DFT results

| Formula | Space group | Case | Theory | Kinetic energy distribution (KED) fraction for the B atom in the defect | KE(N)/KE(mode) for N at 1.52 Å from defect B (higher ratio of 2 such atoms) | Fraction of the mode's kinetic energy on an N atom 1.52 Å from the defect's B (smaller fraction of 2 such atoms) | Angle of the mode eigenvector to the crystallographic c axis at the defect's boron atom [°] |
|---|---|---|---|---|---|---|---|
| wurtzite gallium nitride | No. 186 | B(Ga)-Beᵢ associate, charge 0, C1 but nearly Cs symmetry, local vibrational mode: the 2nd highest of 13 | r²SCAN | 0.64 | 0.16 | 0.15 | 90 |